Calculated properties

r2SCAN gives Y6AgBi2 (P-62m) a maximum local magnetic moment of 0.47 μ_B, a magnetization of 0.24 T, a magnitude of the spin polarization at the Fermi level of 47 % and an energy of the lowest non-ferromagnetic order relative to the ferromagnetic state of 17 meV per magnetic atom.
r2SCAN gives Hf4TaCu3Tl (Cmcm) a magnetic moment of 0.00 μB/atom.
r2SCAN+rVV10 predicts that ordered ZnTe0.75Se0.25 (P-43m) (remark: no self-trapped carrier was found) has a self-trapping energy for holes of 0.00 eV.
r2SCAN+rVV10 gives Tl6W2TeO18 (P321) a B0 of 141 GPa.
r2SCAN+rVV10 gives Ba2ThTe4 (I-42d) a G-modulus of 24 GPa and a Young's modulus E of 61 GPa.
r2SCAN gives Ni9Zn2Ga7 (P-31m) a mass per unit volume of 8.92 g/cm³, an energy above the lowest-energy combination of other phases of 23 meV/atom, a cohesive energy Ec of 3.93 eV per atom and a DOS at EF of 0.46 per eV per atom.
r2SCAN gives a neutral N vacancy in CuHf2N3 (R-3m) (N-rich) an E_form of 3.75 eV.
HSE06 predicts that calcium tetrafluoroborate (I-4m2) has a theoretical VBM–CBM gap of 11.02 eV.
r2SCAN predicts that BaMg9Pt2 (I41/amd) has a magnetic moment of 0.00 μB/atom.
r2SCAN gives the (100) surface plane of anatase (titanium dioxide) a surface energy per unit area of 0.77 J m⁻². When TiO2 (anatase, I41/amd) is measured, the mean surface energy is 0.74 J/m² (anhydrous surface).
r2SCAN+rVV10 predicts that In6Al6SbAs11 (P2221) has a formation energy from the elements of -0.45 eV per atom.
r2SCAN predicts that Sc2NiSb2 (P-4m2) has a G-modulus of 48 GPa and a Young's modulus E of 122 GPa.
r2SCAN predicts that KB5C (P4mm) has a theoretical VBM–CBM gap of 1.11 eV.
r2SCAN, for its lowest face predicts that Ni2Cu7Be8Sn (P4/nmm) has a surface energy of 0.37 J m⁻² and a work function Φ of 4.75 eV.
r2SCAN predicts that MgGaF5 (C2/c) has an atomic volume of 11.8 Å3/atom.
r2SCAN gives the (331) surface of ZrOsIrAl (F-43m) (remark: may be polar) a surface energy per unit area of 2.75 J m⁻².
r2SCAN gives ScZrC2 (R-3m) a G-modulus of 121 GPa and a Young's modulus E of 299 GPa.
r2SCAN predicts that CrPO4 (Imma) has a G-modulus of 78 GPa and a Young's modulus E of 193 GPa.
r2SCAN+rVV10 predicts that the (110) HgCdGeS4 surface (Pc) has an electron affinity (semilocal DFT) of 4.35 eV and a semi-local DFT ionization potential (IP) of 6.38 eV.
HSE06 gives NaSn6Ge24WTe32 (R3m) a theoretical VBM–CBM gap of 0.65 eV.
r2SCAN+rVV10 gives AgCuAuTaTe4 (P-42m) a G-modulus of 16 GPa and a Young's modulus E of 42 GPa.
an estimate of Ce³⁺'s light (r2SCAN+U ΔSCF and a learned potential's force constants) gives strontium thioaluminate (I422) an estimated Ce³⁺ Stokes shift of 0.06 eV and an estimated FWHM of each of the two Ce³⁺ emission bands at 300 K of 92 meV.
r2SCAN gives HfZrNi2 (Pmma) a spin polarization P of the electric current (P < 0 for minority spin) of 0.00 %, a minimum plasma energy ħω_p over all directions of 3.29 eV, a ħω_p (largest principal component) of 4.17 eV, a resistivity–mean free path product of 16.0 10⁻¹⁶ Ω m², a ρ × λ (best axis) of 12.2 10⁻¹⁶ Ω m² and a product of bulk resistivity and mean free path along the least favourable axis of 19.9 10⁻¹⁶ Ω m².
r2SCAN predicts that the (10-10) Zr5Al3C surface (P63/mcm) has an Ead (intact H2O, r2SCAN) of -0.94 eV.